{"formula": "Pt10PbSnSi2", "sg": "Pmmm, No. 47", "xc": "PBEsol", "volume [Å3/atom]": 16}
{"formula": "Y2GaAl2N5", "sg": "R3m, No. 160", "xc": "PET-OMAD-S (machine-learned potential)", "volume [Å3/atom]": 13}
{"formula": "Cs3HI2", "sg": "P4/mmm, No. 123", "xc": "PBE+D3(BJ)", "volume [Å3/atom]": 55}
{"formula": "Mg3Al4", "sg": "C2/m, No. 12", "xc": "PET-MAD-S 1.6 (machine-learned potential)", "volume [Å3/atom]": 18}
{"formula": "CaCdBiF", "sg": "P4/nmm, No. 129", "xc": "optB88-vdW", "volume [Å3/atom]": 23}
{"formula": "Mg2ZnO3", "sg": "P-3m1", "xc": "revPBE+D3(BJ)", "volume [Å3/atom]": 10}
{"formula": "Zr10AlGaSi6", "sg": "P-31m", "xc": "PET-MAD-S 1.6 (machine-learned potential)", "volume [Å3/atom]": 19}
{"formula": "ZrPb4Ge5", "sg": "I-4, No. 82", "xc": "LAK", "volume [Å3/atom]": 34}